Calculated properties

Within r²SCAN, GdWB$_4$ in P6/mmm is found to have a total magnetic moment per atom of 1.1 μB/atom. Mn$_3$Fe$_9$O$_{16}$ in P2 was studied in HSE, where its total magnetic moment per atom equals 0.7 μB/atom. Within r2SCAN+rVV10, Co$_3$Sn$_3$As$_4$ in C2/c is found to have a total magnetic moment per atom of 0.1 μB/atom. Within r²SCAN, Hf$_3$In$_2$Ga in Cmcm is found to have a total magnetic moment per atom of 0.0 μB/atom. Within r²SCAN, Sc$_2$O$_3$ (scandium oxide) in R$\bar{3}$c is found to have a total magnetic moment per atom of 0.0 μB/atom. Mg$_3$Co$_4$Ge$_3$ in Cmcm was studied in r²SCAN (remark: the magnetic order is undecided), where its total magnetic moment per atom equals 0.0 μB/atom. Within r²SCAN, Ti$_3$VN$_5$ in Cm is found to have a total magnetic moment per atom of 0.0 μB/atom. Ru$_2$O$_3$(SO$_3$) in P2$_1$ was studied in r2SCAN+rVV10, where its total magnetic moment per atom equals 0.0 μB/atom. MnPtO$_4$ in Fdd2 was studied in BEEF-vdW, where its total magnetic moment per atom equals 0.0 μB/atom. Within r2SCAN+rVV10, Sc$_2$Bi in P4/nmm (remark: the magnetic order is undecided) is found to have a total magnetic moment per atom of 0.2 μB/atom. Within r2SCAN+U+rVV10, MnBr$_2$ (manganese(II) bromide) in R3m is found to have a total magnetic moment per atom of 0.0 μB/atom. NdCrOTe in P4/nmm was studied in r²SCAN (remark: 4f moments left out), where its total magnetic moment per atom equals 0.0 μB/atom.